| Crystal | System | Method | Remark | Result |
|---|---|---|---|---|
| dissociation of adsorbed Ru(CH3C(O)CHC(CH2)O)(acetylacetonate)2 into adsorbed Ru(acetylacetonate)2 and adsorbed CH3C(O)CHC(CH2)O on the (10-11) surface of ruthenium | acac: acetylacetonate | r²SCAN+rVV10//rev-vdW-DF2 | the same calculation in rev-vdW-DF2 missed its lab check; close to its periodic image, so may depend on the cell's size | activation energy from the adsorbed reactant 1.15 eV |
| reaction Ir(MeCp)(cod)* → Ir(cod)* + (MeCp)* on Ir(211) precovered with 1.1 (MeCp) per nm² | 1.82 nm² cell, cod: 1,5-cyclooctadiene | optB88-vdW//rev-vdW-DF2 | the same calculation in rev-vdW-DF2 missed its lab check on clean surfaces' barriers; an adsorbate's ring lies on the surface, and has nearly left its metal | activation energy from the adsorbed reactant 0.30 eV |
| the reaction SiH3Cl* → SiH2Cl* + H* on Ni/Si-terminated NiSi(111) precovered with 6.9 Cl per nm² | 1.16 nm² cell | RPBE//rev-vdW-DF2 | the reactant is unbound in this method, so this means little | activation energy from the adsorbed reactant 1.20 eV |
| decomposition of HCOOH* to CHOH* + O* over Rh(111) in the presence of coadsorbed cyclopentadienyl (Cp) at 1.9 nm⁻² | surface cell area 1.57 nm² | RPBE//rev-vdW-DF2 | an adsorbed state may be short-lived | activation energy from the adsorbed reactant 1.19 eV |
| *CHCHCH → *CHCHC + *H on Mo5Si3(110) (Si-terminated) | - | RPBE//rev-vdW-DF2 | the barrier may be too low, as DFT didn't follow the whole path; the barrier may be far too high, as the path may not begin at the reactant's lowest pose | activation energy from the adsorbed reactant 1.15 eV |
| reaction Al(N(CH3)2)* → Al* + N(CH3)2* on Al/Rh-terminated RhAl(110) precovered with 15.8 Al per nm² | surface cell area 1.01 nm² | RPBE//rev-vdW-DF2 | the surface itself rearranges | activation energy from the adsorbed reactant 0.40 eV; Ea,rev (from separately adsorbed products) 0.04 eV; ΔETS relative to the clean surface (gas-phase reference for both) -0.12 eV |
| surface reaction SiF3I_ads → SiF3_ads + I_ads on CoSi2(110), Co/Si termination | - | r²SCAN+rVV10//rev-vdW-DF2 | the same calculation in rev-vdW-DF2 missed its lab check | activation energy from the adsorbed reactant 0.33 eV; Ea,app (from the gas-phase reactant) -0.24 eV |
| reaction Zr(CH3C(CH2)CH3)Cl3* → ZrCl3* + CH3C(CH2)CH3* on Al-terminated D023-ZrAl3(110) | - | r²SCAN+rVV10//rev-vdW-DF2 | the same calculation in rev-vdW-DF2 missed its lab check | activation energy from the adsorbed reactant 1.34 eV |
| dissociation of adsorbed SiH3Cl into adsorbed SiH3 and Cl on CO-precovered Co/Si-terminated CoSi(100) (3.4 CO/nm²) | surface cell area 1.17 nm² | rev-vdW-DF2 | this method missed its lab check on clean surfaces' barriers; it may split as it lands; the barrier may be too high, as the path starts above the reactants' lowest state | activation energy from the adsorbed reactant 0.49 eV |
| HCOOH* → CHOH* + O* over Mo(110) carrying 1.1 PhMe/nm² | surface cell area 1.75 nm² | r²SCAN+rVV10//rev-vdW-DF2 | the same calculation in rev-vdW-DF2 missed its lab check on clean surfaces' barriers | activation energy from the adsorbed reactant 0.50 eV; Ea,rev (from separately adsorbed products) 1.62 eV |
| Al–Cl scission in adsorbed Al(CH3CH(CH2)CH3)3Cl yielding surface-bound Al(CH3CH(CH2)CH3)3 and Cl fragments on Al/Ru-terminated RuAl(110) | - | RPBE//rev-vdW-DF2 | the barrier may be too low, as DFT didn't follow the whole path | activation energy from the adsorbed reactant 0.66 eV |
| reaction cyclo[CCH2CH2CHCHCH2CH2CH]* → cyclo[CCH2CHCHCHCH2CH2CH]* + H* on Al/Cu-terminated θ-CuAl2(101) | - | rev-vdW-DF2 | this method missed its lab check | activation energy from the adsorbed reactant 0.91 eV |